compound, system, theory, remark, result
interstitial O in amorphous InGaZnO₄ (cooling rate of 3 × 10¹² K/s), "at a site where it rests at charge 0 as a peroxide ion, with O bonded to Ga at 1.89 Å, Zn at 2.01 Å, Ga at 2.27 Å, and O bonded to Ga at 1.96 Å, Zn at 2.26 Å", HSE06, "a learned potential made the glass; not checked against measurements, and a related check on crystals missed; a single hole may be bound too weakly; one site in one model", effective correlation energy U 0.07 eV
"V_Si near the 4H-SiC/SiO₂ interface, SiO₂ on both polar faces", "0.7 Å into the 4H-SiC from interface 1, the Si face, (0001), of 4H-SiC against SiO2, at a site bonded to 3 C + 1 O", HSE06, one site in one model; includes a wider rearrangement of the stack; its rebonding leaves an atom further out short of a bond; not converged with the cell's size; a broken-symmetry spin state; this method missed its lab check, effective correlation energy U (charge -2) 0.77 eV
oxygen interstitial defect in amorphous In-Ga-Zn oxide of metal composition In:Ga:Zn = 2:1:1, "at a site where it rests at charge 0 as a peroxide ion, with O bonded to Ga at 1.87 Å, In at 2.22 Å, and O bonded to Zn at 2.12 Å, In at 2.13 Å, In at 2.50 Å", HISS, "a learned potential made the glass; not checked against measurements, and a related check on crystals missed; a single hole may be bound too weakly; one site in one model; includes a lasting rearrangement of the glass", effective correlation energy U -0.65 eV
oxygen interstitial defect in amorphous In-Ga-Zn oxide of metal composition In:Ga:Zn = 3:1:1, "site where it relaxes to a peroxide ion in the 0 charge state, with one O coordinated to In at 2.11 and 2.11 Å and the other to Zn at 2.06 Å and In at 2.15 Å", HSE06, "a learned potential made the glass; not checked against measurements, and a related check on crystals missed; a single hole may be bound too weakly; one site in one model; a lower form of another sort isn't counted", effective correlation energy U -1.41 eV
interstitial O in amorphous In-Ga-Zn oxide (In:Ga:Zn = 3:2:1), "at a site where it rests at charge 0 as a peroxide ion, with O bonded to In at 2.13 Å, and O bonded to In at 2.26 Å, In at 2.36 Å, In at 2.37 Å", r2SCAN, "a learned potential made the glass; not checked against measurements, and a related check on crystals missed; a single hole may be bound too weakly; one site in one model", effective correlation energy U -0.97 eV
near-interface Si DB (three O back bonds) in nitrided SiO₂ on Si(110), "z = 6.1 Å into amorphous SiO₂, with z = 0 at interface 1", HISS, one site in one model; the same calculation in HSE06 missed its lab check, effective correlation energy U (charge 0) 1.92 eV